Computed values

compound, space group, case, functional, shortest distance between the two Ti atoms [Å]
TiV13Co2, Cm, close pair, DFT (r2SCAN), 2.685
Sc11Ti2Cu13O26, P1, large pair separation, DFT (r2SCAN), 5.544